Simulation summary

1. F6 Na2 Pd1 (space group P$\bar{3}$m1): DFT (r2SCAN) lowest optical phonon frequency at Γ (imaginary shown as negative) -116.9 cm⁻¹, mean electronic dielectric constant ε$_∞$ 2.528, static refractive index n(0) averaged over directions 1.590, refractive index difference n$_e$ − n$_o$ -0.088
2. Al1 Co1 Nb1 Ni1 (space group F$\bar{4}$3m), +1% [111] uniaxial strain: SevenNet-l3i5 (machine-learned potential) lowest optical phonon frequency at Γ (imaginary shown as negative) 58.66 cm⁻¹
3. Cl6 Mg1 Rb1 Sc1 (space group P312): DFT (PBEsol) lowest optical phonon frequency at Γ (imaginary shown as negative) 55.51 cm⁻¹, mean electronic dielectric constant ε$_∞$ 2.736, static refractive index n(0) averaged over directions 1.654, refractive index difference n$_e$ − n$_o$ -0.102
4. Zr2WSi6 (space group C222): DFT (PBEsol) lowest optical phonon frequency at Γ (imaginary shown as negative) 107.3 cm⁻¹, λ 0.255, mean free path l$_e$ of conduction electrons at room temperature 13.84 nm
5. C1 Nb1 Sn1 Ti1 (space group P6$_3$mc): PET-MAD-S 1.6 (machine-learned potential) lowest optical phonon frequency at Γ (imaginary shown as negative) 64.36 cm⁻¹
6. ZrCoAs (space group F-43m), -2.4% biaxial strain in the (001) plane: PET-OMat-S (machine-learned potential) lowest optical phonon frequency at Γ (imaginary shown as negative) 201.8 cm⁻¹, lattice thermal conductivity (κ$_{xx}$ + κ$_{yy}$ + κ$_{zz}$)/3 at room temperature 21.34 W/m·K, basal-plane (⊥ c) lattice thermal conductivity at room temperature 22.03 W/m·K, lattice thermal conductivity parallel to c (300 K) 19.95 W/m·K, orientation-averaged phonon thermal conductivity at room temperature for isotopically pure material 22.00 W/m·K
7. MoSi2-type Ti2Pd (space group I4/mmm), -2.25% uniaxial strain along [100]: rev-vdW-DF2 lowest optical phonon frequency at Γ (imaginary shown as negative) 155.7 cm⁻¹
8. As2 Ga4 In1 Sb3 (space group R3m): DFT (r2SCAN) lowest optical phonon frequency at Γ (imaginary shown as negative) 30.77 cm⁻¹
9. S3 Se1 Te2 Zn6 (space group P3m1): DFT (PBEsol) lowest optical phonon frequency at Γ (imaginary shown as negative) 30.36 cm⁻¹, lattice thermal conductivity (κ$_{xx}$ + κ$_{yy}$ + κ$_{zz}$)/3 at room temperature 7.427 W/m·K, basal-plane (⊥ c) lattice thermal conductivity at room temperature 8.442 W/m·K, orientation-averaged phonon thermal conductivity at room temperature for isotopically pure material 7.655 W/m·K
10. alpha-V$_2$O$_5$: HSE06+D3(BJ) lowest optical phonon frequency at Γ (imaginary shown as negative) 67.19 cm⁻¹
11. S3 Si1 Tl1 (space group P$\bar{3}$1m): DFT-LDA lowest optical phonon frequency at Γ (imaginary shown as negative) 23.94 cm⁻¹
12. C1 Ge3 Si2 (space group Imm2), P = 5 GPa: DFT-LDA lowest optical phonon frequency at Γ (imaginary shown as negative) 91.49 cm⁻¹
13. Al2 B2 Ga1 P5 (space group Imm2): DFT (PBEsol) lowest optical phonon frequency at Γ (imaginary shown as negative) 88.08 cm⁻¹, lattice thermal conductivity (κ$_{xx}$ + κ$_{yy}$ + κ$_{zz}$)/3 at room temperature 31.64 W/m·K, orientation-averaged phonon thermal conductivity at room temperature for isotopically pure material 32.51 W/m·K
14. Mg2BeCd3Te6 (space group P3m1): DFT (PBEsol) lowest optical phonon frequency at Γ (imaginary shown as negative) 19.52 cm⁻¹
15. Au1 In1 Sc2 (space group P4/mmm): BLYP lowest optical phonon frequency at Γ (imaginary shown as negative) 56.96 cm⁻¹
16. C4 Hf1 Mo1 Si2 (space group P3m1): DFT (PBEsol) lowest optical phonon frequency at Γ (imaginary shown as negative) 54.97 cm⁻¹